Computed values

MnBi2O6 in P-31m
functional: DFT-PBEsol
formation energy: -1.0 eV atom⁻¹